Formula & Case & Theory & Remark & Bonded O–Si distance [Å] \\
\hline
amorphous SiO2 with 4.1 F per nm² & surface O atom (bonded to 2 Si; 2.7 Å below the surface's top heavy atom; one of 14 alike) & r2SCAN+rVV10 & one small patch, and a learned potential made the glass; the surface is metastable, as it has a lower form & 1.62 \\